First-principles data

r²SCAN+rVV10 run on adsorbed Sb monomer on Si(100)-(2×1) with one Cl at each end of every surface dimer finished: shortest distance to an Cl atom at the transition state of the lowest-barrier hop = 3.79 Å, vertical distance above the clean surface's outermost atom at the saddle of the minimum-barrier hop = 3.26 Å, net Bader charge at the saddle point of the lowest-energy hopping path = 0.04 e, absolute value of the Hirshfeld-projected spin moment on the adatom, easiest-hop TS = 2.88 μ_B